Simulation summary

Calculations on the reaction Cu(acac)* + H* → Cu* + Hacac* on Al/Cu-terminated η2-CuAl(001) (axes b < c < a) (Hacac: acetylacetone (enol), acac: acetylacetonate) with rev-vdW-DF2 (remark: this method missed its lab check; the saddle is only one stage's, and another may be higher; DFT didn't follow the whole path) yield an E_act vs. separately adsorbed reactants of 1.60 eV.
With r²SCAN on r²SCAN+rVV10 geometries, we obtain for a C atom (in C6H17HfN2O; bonded to 3 H and N; one of 2 alike) of the adsorbed product of the step O-Hf(NEtMe)3* + H2O → O-Hf(NEtMe)2(OH)* + HNEtMe (earlier: Hf(NEtMe)4 binds at O-H and loses NEtMe as HNEtMe) on amorphous Ta2O5 with 4.7 OH groups/nm² (at a coverage of 0.79/nm²) (remark: one small patch, and a learned potential made the glass; the surface is metastable, as it has a lower form; the product may have lower forms) a C Bader charge (ground state) of 0.35 e, a C Bader charge (core-hole state, incl. hole charge) of -0.73 e and an adsorbate Bader electron gain in the core-hole state (overstates charge transfer) of 0.09.
With rev-vdW-DF2//r²SCAN+rVV10, we obtain for the reaction Si2H6(g) → SiH3* + SiH3* (dissociative adsorption; SiH3 goes to the In adatom and SiH3 to the In rest atom) at an adatom and the nearest rest atom (bare In and bare In) on clean InN(0001)-2×2 with In adatoms (1.30 nm² cell) (remark: r2SCAN+rVV10 missed its lab check on barriers; a lower path may exist; its electronic state is in doubt) a saddle-point energy relative to the separated reactants of 0.50 eV and a reverse barrier of 1.17 eV.
Calculations on interstitial N near the interface of amorphous Al2O3 on amorphous InGaZn4O7 (1.7 Å into the amorphous InGaZn4O7 from interface 1, bonded to 1 Al + 2 O at charge +3, bonded to 1 O + 3 Zn at charge -1) with HISS (remark: one site in one model; shallow levels aren't counted; a more oxidized form may be more stable; its depth differs with its charge) yield a thermodynamically stable charge state with EF at the valence band maximum of amorphous InGaZn4O7 of 3 e and a stable defect charge for the Fermi level at the bottom of the conduction band of amorphous InGaZn4O7 of -1 e.
Calculations on a Zn atom (bonded to 4 O; 3.18 Å from the defect) at an O vacancy with one H 2.1 Å away (charge -1; as H on metal; the missing O was bonded to 1 In, 1 Ga and 1 Zn; the metals nearest to the vacant site are Zn at 1.5 Å, Ga at 1.6 Å, In at 2.4 Å, Ga at 3.1 Å and Zn at 3.3 Å) in a-InGaZnO (In:Ga:Zn = 1:3:2) with HSE06 on r²SCAN geometries (remark: such values missed their lab check; a learned potential made the glass; the structure isn't a minimum in HSE06; metals trap two of the electrons, and in HSE06 such forms are almost never as stable as charge +1) yield a ⁶⁷Zn quadrupole coupling constant (C_Q) of 20.4 MHz.
Calculations on N2H4* → NH2NH* + H* on Mo(321) precovered with 6.3 Br/nm² (1.11 nm² cell) with r²SCAN+rVV10//rev-vdW-DF2 (remark: the same calculation in rev-vdW-DF2 missed its lab check on clean surfaces' barriers; the barrier may be too high, as the path starts above the reactants' lowest state; any barrier to entering the layer is left out) yield an Ea,app (from the gas-phase reactant) of -0.99 eV.
With DD-r²SCAN, we obtain for C on O's site in HfO2 (Pca21) (on the O site with 4 Hf neighbours at a mean 2.18 Å, net spin 1 μB at charge +3 and 0 μB at charge +2) (remark: it has rearranged away from the named sites; such barriers missed their lab check, and real ones can be far lower) a ΔEb for electron capture, q = +3 (classical, from potential energy curves along the configuration coordinate) of 1.39 eV, an Eb (Marcus), electron capture, q = +3 of 1.03 eV, a classical barrier to hole trapping by the defect in charge state +2, from configuration-coordinate curves of 0.96 eV and a hole capture barrier from Marcus theory (initial charge state +2) of 0.95 eV.
Calculations on Sr-doped polar orthorhombic Hf0.75Zr0.25O2 (Pca2₁) with Sr on 3.12% of cation sites and charge-compensating vacancies on 1.56% of O sites (zero stress, single Hf23Zr8SrO63 SQS, homogeneous polarization switching via Pbcm, O ions crossing the cation planes) with r²SCAN+rVV10 yield a mean anion displacement between the two polarization states, relative to the cations of 0.686 Å and an effective charge per anion over the polarisation reversal path of -2.03 e.